## Si3N4 layer on the (001) surface of silicon, N atom (bonded to 1 H at 1.02 Å and 2 Si at 1.70 to 1.73 Å; 0.5 Å from the defect's centre; 0.1 Å into the amorphous Si3N4 from the interface) at an N dangling bond (backed by two Si) with added H (charge +2; 0.1 Å into the amorphous Si3N4 from the interface) in a stack
HSE06 ΔSCF results
remark: atoms' shifts narrowly missed their lab check; one small model of the interface; includes a wider rearrangement of the stack
core-level N 1s binding-energy shift (relative to the same atom without the defect): 0.75 eV

## pyridine/clean TiC(100), adsorbed as the whole molecule, 0.82 per square nanometre
r²SCAN+rVV10 results
deformation energy of the surface: 0.10 eV
deformation energy of the adsorbate: 0.01 eV
interaction energy of the deformed adsorbate and surface: -1.16 eV
nonlocal dispersion term of the adsorption energy: -0.31 eV

## BP (space group F-43m) doped with 6.7×10²⁰ cm⁻³ C occupying 1.56% of the P sublattice, without spin-orbit coupling, periodic arrangement of neutral dopant atoms, undoped bulk r2SCAN cell dimensions
HSE06 on r²SCAN geometries results
remark: this method missed its lab check
optical effective mass (undoped host with as many holes in rigid bands): 0.398 m_e
unscreened plasma energy (undoped host with as many holes in rigid bands): 1.52 eV

## Si(110) with adsorbed H covering the rest of the surface, band of the twist of GeH2 bonded to Ge and Si (one mode per cell) at the reacting site after the step Ge2H6(g) → Ge2H5* + H* (at two bonded surface atoms (bare Si and bare Si)), A_cell = 1.3 nm²
r²SCAN+rVV10 results
remark: the product may have lower forms
share of the named motion in the band: 62 %

## a-InGaZnO (In:Ga:Zn = 4:2:3), In atom (with a share of the trapped electrons; neighbours O at 2.21, 2.25, 2.25 and 2.35 Å; nearest metal In at 2.86 Å; 1.75 Å from the defect) at an O vacancy (charge 0; the missing O was bonded to 2 In and 1 Zn; nearest metals In at 1.8 Å, Zn at 2.0 Å, In at 2.1 Å, In at 3.5 Å and Ga at 3.5 Å)
r2SCAN meta-GGA results
remark: such values missed their lab check, which had only other elements; a learned potential made the glass; the sign means little, as η is near 1
quadrupole coupling C_Q of ¹¹⁵In: -193 MHz
field-gradient asymmetry η: 0.98

## unpassivated diamond (100) 2×1 with symmetric dimers, C atom (in C8H23HfN4; bonded to 3 H and N; one of 7 alike) of reacted Hf(NMe2)4 (split into C8H23HfN4 (on C) and H (on C)), θ = 0.99 nm⁻²
HSE06 ΔSCF on r²SCAN+rVV10 geometries results
remark: not checked against measurements; other products may be lower
core-level C 1s binding-energy shift (relative to C bonded to 3 H and N in gaseous Hf(NMe2)4, a mean over 8 such atoms): 0.09 eV

## α-cristobalite SiO2 (101) with silanol number αOH = 4.9 nm⁻² (single silanols), Sc atom (bonded to 11 C, and to O of the surface) of intact adsorbed Sc(MeCp)3, θ = 0.61 nm⁻²
PBEsol ΔSCF on r²SCAN+rVV10 geometries results
remark: its lab check passed, but had no case like this; partly dissociated, with a bond stretched by over 18%; its calibration, in a metal, may not carry over; less sure for a transition metal in a compound
core-level Sc 2p3/2 binding energy (from the vacuum level of the adsorbate-free surface, calibrated to one measured line): 404.68 eV

## HfS2 (P-3m1) with Br on 1.04% of the S sites (3.1×10²⁰ cm⁻³), bulk layered crystal, periodic array of neutral dopants, at the undoped r2SCAN+rVV10 lattice, no spin-orbit coupling
LAK on r²SCAN+rVV10 geometries results
remark: the same calculation in HSE06 missed its lab check
optical effective mass (undoped host with as many electrons in rigid bands): 0.700 m_e
unscreened plasma energy (undoped host with as many electrons in rigid bands): 0.782 eV

## anatase TiO2:Pb,Ta (1 Pb and 2 Ta at Ti sites, 16-formula-unit cell), lowest-energy configuration in the search, zero-stress geometry, symmetry P1, a ≤ b along the parent anatase axes, single-domain crystal at constant strain, 0 K
DFT (PBEsol) results
remark: the same calculation in r2SCAN+rVV10 missed its lab check; the cell is polar, so this may be a frozen ferroelectric's response
permittivity between fields of ±1 MV/cm (along b): 50.7
polarization induced by 1 MV/cm (along b, in the stiffer sense): 4.38 μC/cm²
energy density stored at 1 MV/cm (along b, in the stiffer sense): 2.16 J/cm³
polarization induced by 1 MV/cm (along b, in the softer sense): 4.42 μC/cm²
energy density stored at 1 MV/cm (along b, in the softer sense): 2.19 J/cm³

## Ti5Si3 [P6_3/mcm], indium diffusion via vacancies, substitutional on the Ti site, paired with V_Ti
RPBE on r²SCAN geometries results
remark: not checked against measurements; an upper bound; activation energies built on it missed their lab check
migration barrier (along [001]): 2.50 eV
upper bound on the migration barrier (in all three dimensions): 3.46 eV
top of the highest hop in which the guest moves (above the lowest guest-vacancy pair): 0.92 eV

## rutile TiO2, chromium on the titanium site (CrTi), charge 0, spin 1, about C2 symmetry, nucleus: Ti with 6 O at 1.85 to 2.09 Å, 3.55 Å from the atom with the most spin, mean of 2 alike
HSE06 hybrid DFT results
net spin on the atom (in its Voronoi cell): 0.009 electrons
net s spin on the atom (in its PAW sphere): 0.001 electrons
net p spin on the atom (in its PAW sphere): 0.001 electrons
net d spin on the atom (in its PAW sphere): 0.008 electrons

## a-InGaZnO (In:Ga:Zn = 2:3:1), In atom (bonded to 6 O at 2.09 to 2.32 Å), no defects, quench #3
HSE06 on r²SCAN geometries results
remark: such values missed their lab check, which had only other elements; a learned potential made the glass
quadrupole coupling C_Q of ¹¹⁵In: 196 MHz

## inward N diffusion at Ru(10-11), 3 N adatoms per cell (4.5 per nm²), the least tightly bound one going from its lowest-energy adsorbed state to its lowest-energy absorbed state up to 2.15 Å deep, the rest staying on the surface
BEEF-vdW + harmonic transition-state theory on rescaled rev-vdW-DF2 geometries and vibrations results
remark: not checked against measurements
log10 of the rate constant in s⁻¹ (200 °C): -5.4
log10 of the rate constant in s⁻¹ (300 °C): -2.2
log10 of the rate constant in s⁻¹ (400 °C): 0.1

## amorphous Ga-Zn-O with Ga:Zn = 2:1, O atom (bonded to 3 Ga; 2.65 Å from the defect) at an O vacancy (charge 0; the missing O was bonded to 2 Ga and 1 Zn; nearest metals Zn at 1.6 Å, Ga at 1.7 Å, Ga at 2.4 Å, Ga at 3.1 Å and Ga at 3.2 Å)
HSE06 on r²SCAN geometries results
remark: such values missed their lab check; a learned potential made the glass
quadrupole coupling C_Q of ¹⁷O: 7.00 MHz

## zinc-blende SiC, gold on the silicon site (AuSi), 3C polytype, charge -2, spin 1/2, about Cs symmetry, nucleus: Si with 4 C at 1.84 to 1.91 Å, 1.84 Å from the atom with the most spin, mean of 2 alike
r²SCAN on HSE06 geometries results
net spin on the atom (in its Voronoi cell): 0.010 electrons

## zinc-blende ZnSe [F-43m], germanium on the zinc site (GeZn), uncharged defects, concentration 1×10^20 cm^-3
PBEsol (partly with r²SCAN force constants) + T-matrix and Boltzmann transport results
remark: the same calculation in r2SCAN missed its lab check; from a small supercell, whose images affect the defect strongly
lattice thermal conductivity at 300 K (free paths limited by boundaries to 20 nm): 3.14 W/(m K)
lattice thermal conductivity at 300 K (free paths limited by boundaries to 100 nm): 5.29 W/(m K)
lattice thermal conductivity at 300 K (free paths limited by boundaries to 1000 nm): 7.60 W/(m K)

## deposition of solid W from W(C6H6)2 vapor with release of 2 C6H6(g)
rev-vdW-DF2 results
remark: this method missed its lab check, putting depositions too far uphill
electronic reaction energy: -2.49 eV
reaction free energy with each gas at 1 bar (200 °C): -3.23 eV
reaction free energy with each gas at 1 bar (300 °C): -3.38 eV
reaction free energy with each gas at 1 bar (400 °C): -3.54 eV

## substitutional iridium on an tantalum site in a-Ta50N32O18, averaged over sites
PBEsol on r²SCAN geometries results
remark: not checked against measurements; a learned potential made the glass; only 2 sites gave a value; sites were chosen for an easy hop of the host's atom
binding energy to a neighbouring Ta vacancy (positive if they attract): -0.20 eV

## amorphous In-Ga-Zn oxide (In:Ga:Zn = 2:1:3), Zn atom (bonded to 4 O at 1.92 to 2.02 Å), defect-free, quenched sample 3
r2SCAN meta-GGA results
remark: such values missed their lab check; a learned potential made the glass
quadrupole coupling C_Q of ⁶⁷Zn: 17.4 MHz
field-gradient asymmetry η: 0.45

## amorphous Si2N2O surface with 1.7 NH2/nm², 3.4 OH/nm² and 3.4 NH/nm², etch step (*NH)2(*O)Si(OH) + H2O(g) + H2O(g) → (*NH)(*O)Si(OH)2 + *NH2 + H2O(g) (H2O breaking the Si-N back bond, with a second H2O as the proton's relay), site: Si, initial bonds: O 1.62 Å, O 1.66 Å, N 1.70 Å, N 1.73 Å, bond broken: 1.73 Å, cell area: 1.18 nm²
HSE06-D3(BJ)//r²SCAN+rVV10 results
remark: one patch of a glass that a learned potential made; one site of one small amorphous model; the surface is metastable, as it has a lower form
calculated gap of the thin slab with its surface states (before the step): 5.19 eV
highest occupied level of the slab (before the step, relative to vacuum): -6.25 eV
lowest unoccupied level of the slab (before the step, relative to vacuum): -1.06 eV

## bilayer of GaSe-type GaInSe2 (Se-Ga-In-Se from the bottom) on SnSe2 in AbC BccB stacking, stacking notation starts at the bottom, capitals mark anions, common in-plane lattice imposed on the layers
rev-vdW-DF2 results
remark: not checked against measurements
valence band maximum relative to the vacuum above: -6.087 eV
conduction band minimum relative to the vacuum above: -5.637 eV

## clean Cu2O(111) surface, O atom (bonded to C, and to Cu of the surface) of intact adsorbed HCOOH, θ = 0.81 nm⁻²
PBEsol ΔSCF on r²SCAN+rVV10 geometries results
remark: not checked against measurements; another termination may be more stable; the surface is metastable, as it has a lower form; partly dissociated, with a bond stretched by over 18%; includes a rearrangement of the slab
core-level O 1s binding-energy shift (relative to O bonded to C in gaseous HCOOH): -1.10 eV

## H-Ge(111) surface with each top Ge atom singly terminated, etch step (*Ge)Si(OH)3 + HCl(g) → *GeH + SiCl(OH)3(g) (HCl breaking the last Si-Ge back bond), 1.25 nm² slab model
rev-vdW-DF2//r²SCAN+rVV10 results
remark: not checked against measurements
adsorption energy before reaction (negative if bound): -0.36 eV
reaction energy (from the separated reactants to the separated products): -0.49 eV
reaction energy (from the separated reactants to the adsorbed products, before desorption): -0.77 eV
desorption energy of the gaseous product: 0.28 eV

## amorphous In-Ga oxide (In:Ga = 1:5), Ga atom (bonded to 4 O at 1.79 to 1.87 Å), defect-free, quenched sample 8
HSE06 on r²SCAN geometries results
remark: such values missed their lab check; a learned potential made the glass
quadrupole coupling C_Q of ⁷¹Ga: -28.4 MHz